DFT results

monolayer MoSSe stacked on monolayer Mo$_{0.5}$W$_{0.5}$S$_2$ by r2SCAN+rVV10 with HSE06 band edges → CBM of MoSSe relative to Mo$_{0.5}$W$_{0.5}$S$_2$ 0.338 eV
NbNi$_3$/Cd$_2$SeTe(001) contact by DFT (r2SCAN) → specific interfacial energy 1.02 J/m²